DFT results

When Cd2MgSb6 [F222, no. 22] is calculated with r2SCAN+rVV10, the density is 5.79 g/cm³, the energy above competing phases is 26 meV/atom and the cohesive energy is 2.46 eV/atom.
When AlIn2AgLi2Te6 [I-42d, no. 122] is calculated with DFT (r2SCAN), the density is 4.88 g/cm³, the energy above competing phases is 2 meV/atom and the cohesive energy is 3.01 eV/atom.
When GaNi8Co7 [Pmm2, no. 25] is calculated with DFT (r2SCAN), the density is 9.18 g/cm³, the energy above competing phases is 21 meV/atom, the cohesive energy is 4.64 eV/atom and the states at Fermi level is 0.77 per eV per atom.
When AsTeSe4 [C2/m, no. 12] is calculated with r2SCAN+D4, the density is 5.69 g/cm³, the energy above competing phases is 78 meV/atom and the states at Fermi level is 0.46 per eV per atom.
When Cu5Li16Ge5Te3 [R3m, no. 160] is calculated with DFT (r2SCAN), the density is 4.24 g/cm³, the energy above competing phases is 52 meV/atom, the cohesive energy is 2.99 eV/atom and the states at Fermi level is 0.18 per eV per atom.
When TiMgO2 [C2/m, no. 12] is calculated with r2SCAN+U, the density is 4.39 g/cm³ and the energy above competing phases is 91 meV/atom.
When BiSr2I [R-3m, no. 166] is calculated with r2SCAN+rVV10, the density is 5.27 g/cm³, the energy above competing phases is 14 meV/atom and the cohesive energy is 3.44 eV/atom.
When Cu2LaO4 [C2/c, no. 15] is calculated with r2SCAN+U, the density is 6.49 g/cm³ and the energy above competing phases is -21 meV/atom.